Computed values

compound	space group	theory	remark	result
Ba2CaSi4B2O14	I-42m, #121	r2SCAN	signs depend on the cell's orientation	electro-optic tensor element r41 0.67 pm/V; electro-optic tensor element r63 0.41 pm/V
CaAlAsO	P63mc, #186	r2SCAN	-	position of the strongest infrared absorption band 358 cm⁻¹; absolute infrared intensity of the most intense band 1195 km/mol; total integrated IR intensity 2479 km/mol; max. polar LO freq. 794 cm⁻¹